Calculated properties

[optB88-vdW on rev-vdW-DF2 geometries] pristine (001) facet of monoclinic-phase HfO2, ordered monolayer of the sulfonic acid C8H18O3S (R-SO3H → RSO3* + H*, R = octyl, H* on a surface anion), 3.79 molecules per nm², 1 per cell (remark: this kind of calculation missed its lab check; such changes were mostly too negative): work function change upon coating (vacuum level shift, no band bending) = -1.29 eV
[r²SCAN+rVV10 on rev-vdW-DF2 geometries] clean Mo(110) single-crystal surface, ordered monolayer of the alkyne C12H5F17 (R-C≡CH → RCC* + ½ H2, R = 1H,1H,2H,2H-perfluorodecyl), 3.58 molecules per nm², 1 per cell (remark: this kind of calculation missed its lab check; such changes were mostly too negative): coating-induced work function change = 0.62 eV
[optB88-vdW on rev-vdW-DF2 geometries] clean Cu(111) single-crystal surface, ordered monolayer of the alkyne C12H5F17 (R-C≡CH → RCC* + ½ H2, R = 1H,1H,2H,2H-perfluorodecyl), 2.6 molecules per nm², 1 per cell (remark: this kind of calculation missed its lab check; such changes were mostly too negative; noisy by about 0.05 eV): coating-induced work function change = -0.15 eV